Simulation summary

compound; space group; system; method; remark; result
Ag6Al6Ca; No. 12; V(Al)^0 defect (site 2 of 2), 26-atom cell, from the pure elements; DFT-HSE06; doubtful: it includes the strain energy of another functional's geometry; defect formation enthalpy ΔH_f 0.50 eV
CaPdMnGe2; I-4m2; -; r2SCAN+rVV10; -; "density of states within about 0.2 eV of the Fermi energy 0.413 states/eV per atom; spin polarisation of the electronic states near the Fermi level 19.80 %; largest local magnetic moment (spin contribution) 3.832 Bohr magnetons"
CaZn3Ta4N4O8; P-42m; -; MACE-MPA-0+D3(BJ) (machine-learned potential); -; highest Gamma-point phonon wavenumber of the calculated cell 965.7 cm-1
InGa3; I4/mmm; (100) surface, 10.2 Å film; optB88-vdW; -; vacuum work function 4.08 eV